oxygen vacancy near the a-HfO2/a-In3GaZn2O8 interface, 6.3 Å into the amorphous In3GaZn2O8 from interface 2, total charge 0, reaction: the O vacancy + H2 → 2 H on its cations / DFT-r2SCAN (remark: one path at one site in one model; may include a change elsewhere in the stack; not checked against measurements) / forward reaction barrier: 0.67 eV / backward barrier: 1.02 eV / reaction energy: -0.35 eV
perovskite (CaTiO3)_8 containing 7 substitutional Hf at Ti positions, single stress-free SQS cell, P-1 / r²SCAN+rVV10 (remark: not checked against measurements) / proportion of the valence band edge derived from oxygen states: 0.94 / proportion of the valence band edge derived from hafnium states: 0.05 / fraction of Ti character at the bottom of the conduction band: 0.76 / fraction of Hf character at the bottom of the conduction band: 0.13 / fraction of O character at the bottom of the conduction band: 0.10
gas-phase reaction Si(CH2SiMe3)(NMe2)3 → Si(NMe2)3 + CH2SiMe3 / PBE0-D3(BJ) / Si-L bond length in the reactant (L = leaving ligand, bound through C): 1.867 Å / summed Wiberg-Mayer bond order to the departing ligand: 0.83 / relaxed bond force constant k_relaxed for the bond that dissociates: 276 N/m / QTAIM charge of the leaving ligand in the reactant: -0.71 e / vertical bond dissociation energy, electronic energy only: 443 kJ/mol
gas-phase negative ion formation via e⁻ + CBr2 → CBr⁻ + Br / r²SCAN-D4//ωB97X-D3(BJ) (remark: not checked against measurements) / thermochemical onset at 0 K: 1.15 eV
reaction EtCpH* → (EtCp)* + H* on Si-terminated CoSi2(111), EtCpH: 1-ethylcyclopentadiene / optB88-vdW//rev-vdW-DF2 (remark: not checked against measurements) / reaction energy relative to isolated adsorbed species, without coadsorbate interactions: 0.05 eV
GaN (wurtzite), Zn content 4.17% and Ge content 4.17% of cation sites, stress-free, Ga44Zn2Ge2N48 SQS supercell, one configuration / r²SCAN+rVV10 / average Born effective charge of Ga perpendicular to the c axis: 2.64 e / mean transverse (Born) effective charge Z*T of Ga for displacement and polarization along c: 2.77 e / average Born effective charge of Zn perpendicular to the c axis: 1.87 e / mean transverse (Born) effective charge Z*T of Zn for displacement and polarization along c: 2.01 e / average Born effective charge of Ge perpendicular to the c axis: 3.07 e / mean transverse (Born) effective charge Z*T of Ge for displacement and polarization along c: 3.22 e
pristine aluminum (111) substrate, surface Al atom (bonded to 9 Al, and to Mo of the adsorbate; level with the adsorbate-free surface's top heavy atom) beside the adsorbed product of the step MoOCl4 → MoOCl3* + Cl*, θ = 0.91 nm⁻² / r²SCAN ΔSCF on r²SCAN+rVV10 geometries (remark: its lab check passed, but had no case like this; the product may have lower forms) / Fermi-referenced Al 2p3/2 XPS binding energy calibrated to a single measured peak: 72.37 eV / Al 2p3/2 BE shift from the substrate signal: -0.28 eV / initial-state contribution to the substrate-referenced aluminum 2p3/2 binding-energy shift: -0.33 eV / Al 2p3/2 final-state shift vs. the substrate line: 0.05 eV
beta-Si3N4 in P63/m, Ta on Si's site, net spin 0 μB at charge -1 and 1 μB at charge -2 / r²SCAN + one-dimensional multiphonon theory with HSE06 coupling (remark: the spin is unsure; other routes probably dominate; such values missed their lab check badly, and real capture can be far faster) / electron trapping cross-section at 300 K, direct multiphonon mechanism, trap charge -1 before capture: 2.2e-20 cm²
InGaZnO4 in the amorphous state, In atom (with a share of the trapped electrons; neighbours O at 2.04, 2.19 and 2.22 Å; nearest metal Ga at 2.63 Å; 2.53 Å from the defect) at an O vacancy holding one H (charge -1; as H on metal; the missing O was bonded to 1 In and 3 Ga; nearest metals Ga at 2.0 Å, Ga at 2.2 Å, Ga at 2.5 Å, In at 2.5 Å and In at 2.9 Å) / r²SCAN ΔSCF (remark: not checked against measurements; a learned potential made the glass; metals trap two of the electrons, and in HSE06 such forms are almost never as stable as charge +1; without the cell's charged background, about 0.2 eV higher per unit of positive charge) / In 3d BE shift vs. mean In BE of the defect-free film: 0.14 eV
Si(111), with one F on each top Si atom, etch step (*Si)3Si• + SF6(g) → (*Si)3SiF + SF5(g) (the dangling bond taking F from SF6), 1.15 nm² cell / HSE06-D3(BJ)//r²SCAN+rVV10 with a CCSD(T) cluster correction (remark: this method missed its lab check on barriers; semilocal DFT tends to lower or remove radicals' barriers) / E(TS) − E(adsorbed state): 0.97 eV / ΔETS (relative to the separated reactants): 0.80 eV / reverse reaction barrier with the products still adsorbed: 2.09 eV / max_(i<j) (Ej − Ei) along the reaction path, including desorption: 0.97 eV
gas-phase dissociative ionization e⁻ + Sn(allyl)Cl3 → Sn(allyl)Cl2⁺ (rearranged) + Cl + 2 e⁻ / B2GP-PLYP-D3(BJ)//ωB97X-D3(BJ) (remark: not checked against measurements) / thermochemical onset at 0 K: 10.66 eV
[Ga(CH3N5)2(OH)2(H2O)2]⁺ dissolved in water, octahedral, singlet, ligand bound by 2 ring N, protonated at ring N ×2; ligand, in any protonation state: 5-aminotetrazolate / B3LYP-D4/C-PCM with no outer waters / O-H bond distance (most positive H): 0.971 Å / zero-point energy: 543.7 kJ/mol / Ga coordination number: 6